{"formula": "aqueous equilibrium [Al(H2O)6]³⁺ + C6H5O7³⁻ ⇌ [Al(C6H5O7)(H2O)3] + 3 H2O", "case": "ligand, in any protonation state: citrate", "xc": "PBE0-D3(BJ)/SMD//B3LYP-D4 with 12 explicit outer waters", "remark": "the same calculation in ωB97M-V/SMD missed its lab check; the method's mean absolute error on like measurements is 2.2 log units", "log10 K_assoc at T = 25 °C": 17.7}
{"formula": "binding of C8H4O4²⁻ to [Zn(H2O)6]²⁺ yielding [Zn(C8H4O4)(H2O)5] + H2O in aqueous solution", "case": "ligand, in any protonation state: phthalate", "xc": "r²SCAN-D4/SMD//B3LYP-D4 with 12 explicit outer waters", "remark": "the same calculation in ωB97M-V/SMD missed its lab check; the method's mean absolute error on like measurements is 1.9 log units", "log10 K_assoc at T = 25 °C": 4.5}
{"formula": "complexation reaction [TeCl4(H2O)2] + Cl⁻ → [TeCl5]⁻ + 2 H2O in water", "xc": "DLPNO-CCSD(T)/CBS//B3LYP-D4 plus ωB97M-V/SMD solvation with no outer waters", "remark": "the same calculation in ωB97M-V/SMD missed its lab check; the method's mean absolute error on like measurements is 9.5 log units", "log10 K_assoc at T = 25 °C": 13.5}
{"formula": "the aqueous equilibrium [Cu(H2O)4]⁺ + N2H4 ⇌ [Cu(N2H4)(H2O)2]⁺ + 2 H2O", "case": "ligand, in any protonation state: hydrazine", "xc": "ωB97M-V/SMD//B3LYP-D4 with no outer waters", "remark": "this method missed its lab check; the method's mean absolute error on like measurements is 8.1 log units", "log10 K_assoc at T = 25 °C": 6.7, "standard Gibbs free energy of reaction at 25 °C [kJ/mol]": -38.3}
{"formula": "aqueous complexation reaction [Sc(H2O)7]³⁺ + H2PO4⁻ = [Sc(H2PO4)(H2O)5]²⁺ + 2 H2O", "case": "ligand, in any protonation state: phosphate", "xc": "DLPNO-CCSD(T)/CBS//B3LYP-D4 plus ωB97M-V/SMD solvation with no outer waters", "remark": "the same calculation in ωB97M-V/SMD missed its lab check; the method's mean absolute error on like measurements is 9.5 log units", "log10 K_assoc at T = 25 °C": 12.0}
{"formula": "[Pd(H2O)4]²⁺ + C6H5N3 ⇌ [Pd(C6H5N3)(H2O)3]²⁺ + H2O in water", "case": "ligand, in any protonation state: benzotriazole", "xc": "r²SCAN-D4/SMD//B3LYP-D4 with no outer waters", "remark": "the same calculation in ωB97M-V/SMD missed its lab check; the method's mean absolute error on like measurements is 8.8 log units", "log10 K_assoc at T = 25 °C": 9.7}
{"formula": "solution-phase equilibrium C3H6NO2⁻ + [Co(H2O)6]²⁺ ⇌ [Co(C3H6NO2)(H2O)4]⁺ + 2 H2O (solvent: water)", "case": "ligand, in any protonation state: L-alaninate", "xc": "PBE0-D3(BJ)/SMD//B3LYP-D4 with 12 explicit outer waters", "remark": "the same calculation in ωB97M-V/SMD missed its lab check; the method's mean absolute error on like measurements is 2.2 log units", "log10 K_assoc at T = 25 °C": 9.0}
{"formula": "[Ru(C3H4N2)(H2O)5]³⁺ + C3H4N2 ⇌ [Ru(C3H4N2)2(H2O)4]³⁺ + H2O in water", "case": "ligand, in any protonation state: pyrazole", "xc": "ωB97M-V/C-PCM//B3LYP-D4 with no outer waters", "remark": "the same calculation in ωB97M-V/SMD missed its lab check", "log10 K_assoc at T = 25 °C": 9.3}